Calculated properties

PtAg3 (11-20) surface in R-3m, No. 166, 8.4 Å film by HSE (remark: doubtful: it includes the strain energy of another functional's geometry) => E_surf 1.1 J/m2
Ca3Ag4Al7 in P-1, neutral Ag vacancy (6-fold site), 28-atom cell by r²SCAN => average DOS within approximately ±0.4 eV of the Fermi level 0.364 states/eV per atom
gallium vanadate in Cmcm, No. 63, Ge_{Ga} center, 1 in 6 by GGA-PBEsol => total magnetic moment per cell 0.972 Bohr magnetons, maximum local spin moment 0.144 Bohr magnetons
K2CdSnS4 in I-42m, (001) surface, 10.1 Å film by r²SCAN => ionization potential (IP) 6.0 eV